Cd3Sb2I6 (P-3m1) by r2SCAN+rVV10 -> net moment 0.00 μB per atom
orthorhombic CuPSe (Pnma, #62) by HSEsol -> net moment 0.00 μB per atom
tetragonal LiMoAsO6 (P4_2nm, #102) by r2SCAN+rVV10 -> net moment 0.00 μB per atom
monoclinic Mo6Ni3GaN2 (P2_1, #4) by r²SCAN -> net moment 0.00 μB per atom